Simulation summary

Q: What does r2SCAN give for BaSc2Zr2Sb2S (space group I4/mmm, no. 139)?
A: The mass density is 5.62 g cm⁻³, the energy above the convex hull of competing phases is 73 meV per atom, the atomization energy per atom is 4.86 eV/atom and the electronic DOS g(E_F) is 0.65 per eV per atom.